DFT (PBEsol) predicts that ZrCoSi3 [Cmmm] has a heat of formation of -0.75 eV atom⁻¹. r²SCAN+SOC gives orthorhombic TlCdBr3 [Pnma] (remark: doubtful: it includes the strain energy of another functional's geometry) a heat of formation of -1.12 eV atom⁻¹. DFT (LDA) predicts that cubic Y3ScAl4 [Im-3m] (remark: doubtful: it includes the strain energy of another functional's geometry) has a heat of formation of -0.42 eV atom⁻¹. hybrid DFT (HSE06) gives tetragonal HfZrMo [I4mm] (remark: doubtful: it includes the strain energy of another functional's geometry) a heat of formation of 0.06 eV atom⁻¹.